{"compound": "amine-functionalized monoclinic HfO2(001) (3.8 bridging NH2 per nm², 3.8 bridging OH per nm²)", "system": "gain peak (mostly the antisymmetric C-H stretch of CH3 bonded to Si) in the infrared difference spectrum (after less before, reacting groups only, field normal to the surface, 20 cm-1 line width) of the step N-H* + SiMe3(NMe2) → N-SiMe3* + HNMe2, 1.1 nm² cell", "method": "r2SCAN+rVV10", "remark": "not checked against measurements; the product may have lower forms", "increase in infrared intensity per cell (equivalent single line of the same height) [km/mol]": 19}
{"compound": "gas-phase reaction W(OH)2Cl3 + H2O → W(OH)3Cl2 + HCl", "method": "r2SCAN-D4//ωB97X-D3(BJ)", "remark": "the same calculation in ωB97M-V missed its lab check on activation energies; the saddle lies below the separated products; strong spin-orbit coupling is left out", "Δ‡H at 298 K (doublet PES, referenced to separated reactants) [kJ mol⁻¹]": -6.3}
{"compound": "gas-phase dissociative electron attachment e⁻ + W(CO)5(PMe3) → W(CO)5⁻ + PMe3", "method": "r2SCAN-D4//ωB97X-D3(BJ)", "remark": "not checked against measurements", "minimum energy thermochemically required for the reaction at 0 K [eV]": -0.09}
{"compound": "RhSi", "space_group": "Pnma", "system": "Zr migration by the vacancy mechanism, on Rh's site, paired with a vacancy of Rh, axes b < a < c", "method": "PBEsol on r2SCAN geometries", "remark": "not checked against measurements; an upper bound; activation energies built on it missed their lab check", "E_m along [010] [eV]": 2.78, "upper bound on the migration barrier within the (001) plane [eV]": 3.01, "upper bound on the migration barrier for three-dimensional diffusion [eV]": 3.78, "highest saddle-point energy for solute jumps, relative to the most stable solute–vacancy pair [eV]": 1.28}